Computed values

Formula & Symmetry & System & Functional & Calculated band gap [eV] \\
\hline
PbSnSe2 & - & sheet, two layers, turned 180°, Pb over Sn & r2SCAN+rVV10 & 0.0 \\
orthorhombic Ba$_2$CaMgPb$_2$ & Pmc2$_1$ & 1:1 superlattice & DFT-HSE06 & 0.4 \\
monoclinic Ti$_6$TaNb & P2$_1$/m & 2:2 superlattice & DFT-PBEsol & 0.0 \\
NbS2H & R3m & - & rev-vdW-DF2 & 1.6 \\
NiO2 & - & sheet & r2SCAN+D3(BJ) & 1.8 \\
tetragonal In$_2$Al$_2$PNSb$_2$ & P-4m2 & 2:2 superlattice & DFT-HSE06 & 0.0 \\
Y2CSe & R3m & - & mTASK & 1.2 \\
orthorhombic calcium gold nitride (Ca2AuN) & Cmcm & - & DFT-HSE06 & 0.0 \\
tetragonal MoNi$_3$Cu$_4$ & P-4m2 & - & AM05 & 0.0 \\
tetragonal TiCu$_2$Al & P4/mmm & - & PBEsol+DMFT & 0.0 \\
orthorhombic AgNi & Cmmm & - & WC & 0.0 \\